HfGaAl₂ (I4/mmm, tetragonal) | optB88-vdW | N(E) within ~0.2 eV of EF 0.293 states/eV per atom | average band velocity magnitude at EF 7.233 10⁵ m/s
InSbGeSe₄ (R3m, rhombohedral) | vdW-DF2 | mh* (harmonic average over directions) 0.618 m0
ZnPbSnSe₃ (P3m1, trigonal) | DFT-r2SCAN (remark: doubtful: it relaxed to a cell whose proportions differ from the given one's by over 8%) | mean atomic volume 27.2 Å³/atom
Cd₄HgO₅ (I4/m, tetragonal) | DFT-PBEsol | N(E) within ~0.2 eV of EF 0.165 states/eV per atom | Hill shear modulus 39.88 GPa | isotropic Young's modulus in the Voigt–Reuss–Hill (VRH) scheme 109.5 GPa | c11 190.3 GPa | c12 117.0 GPa | c13 116.3 GPa
KTlInTaSe₄ (I222, orthorhombic) | N12 | mean atomic volume 31.1 Å³/atom
SrLa (P3̄m1, trigonal) | DFT-HSE06 | ΔEf 0.07 eV/atom
RbVCl₆ (R3̄, rhombohedral) | DFT-PBEsol (remark: doubtful) | mean clamped-ion dielectric constant 5.813 | orientationally averaged refractive index in the long-wavelength limit 2.411
ε-indium(III) sulfide, under biaxial strain of -3% in the (112̄0) plane, other dimensions fixed | mBJ | calculated band gap 2.22 eV [experiment: unstrained In2S3 (β, I41/amd): band gap 2.0 eV (direct)]
TiFeCuIn (F4̄3m, cubic) | AM05 (remark: not the ground state) | N(E) within ~0.2 eV of EF 0.739 states/eV per atom | average band velocity magnitude at EF 2.937 10⁵ m/s | spin polarisation near the Fermi level -0.03 % | maximum local spin moment 1.491 Bohr magnetons
C6N4 (P21/c), at 2 GPa | HSE06+D3(BJ) | lowest ω_opt(Γ) (< 0 if imaginary) 50.03 cm^-1
Ba₂CaTa₂O₈ (R3̄m, rhombohedral) | MS-B86bl | mean atomic volume 17.3 Å³/atom
MgLa2N2 (Fmmm) | DFT-HSE06 | mean atomic volume 19.4 Å³/atom
Bi₃SbS₄Te₂ (Cm, monoclinic) | rVV10 | mean separation ⟨d⟩ between bismuth and its 6 closest neighbors 2.952 Å | mean separation ⟨d⟩ between antimony and its 6 closest neighbors 3.033 Å
hexagonal InGaO₃ (P6₃/mmc, hexagonal), P = 3 GPa | DFT-PBEsol | lowest ω_opt(Γ) (< 0 if imaginary) 83.56 cm^-1
ScCu₃ (P6₃/mmc, hexagonal) | r²SCAN+rVV10 | ΔEf -0.16 eV/atom
Sc₃CoPd₂Ag₃Zn₃ (Imm2, orthorhombic) | r²SCAN+rVV10 (remark: doubtful: it includes the strain energy of another functional's geometry) | ΔEf -0.39 eV/atom
Sr2Ca4TeSe5 (C2), +3.38% shear strain between [100] and [010] | r²SCAN+D3(BJ) | strain energy per atom 3.256 meV per atom | shearing stress 1.094 GPa
MgAg2GeSe4 (I-42m) | PET-OMAD-S (machine-learned potential) | ΔEf -0.41 eV/atom
BaMgO₂ (P4/nmm, tetragonal) | DFT-PBEsol (remark: doubtful) | mh* (harmonic average over directions) 1.494 m0
Ta₄Au (Fmmm, orthorhombic), (010) in-plane biaxial strain of -3% | PET-OMAD-S (machine-learned potential) | mean atomic volume 17.1 Å³/atom
Ru₃WO₈ (Immm, orthorhombic) | DFT-HSE06 | mean atomic volume 10.6 Å³/atom
Rh₃Sb (I4/mmm, tetragonal) | DFT-PBEsol | (ρλ)_avg over directions 8.723 10⁻¹⁶ Ω m² | (ρλ)_ab 7.967 10⁻¹⁶ Ω m² | ρλ product along [001] 10.77 10⁻¹⁶ Ω m² | Hill-averaged Poisson ratio 0.357 | isotropic aggregate VP 5.277 km s⁻¹ | isotropic aggregate VS 2.489 km s⁻¹
W₂RuPt (P4/mmm, tetragonal) | DFT-HSE06 | average band velocity magnitude at EF 8.438 10⁵ m/s
LaZnGa (P6₃/mmc, hexagonal) | AM05 | mean atomic volume 22.5 Å³/atom